Within r2SCAN meta-GGA, SC16 GaAs in Pa-3 is found to have a lattice parameter along the a axis of 6.961 angstrom, a ρ of 5.696 g/cm³ and a mean nearest-neighbor separation of 2.413 angstrom. Experimentally, GaAs (zinc-blende, F-43m) has a density of 5.317 g/cm³ (X-ray density from lattice constant).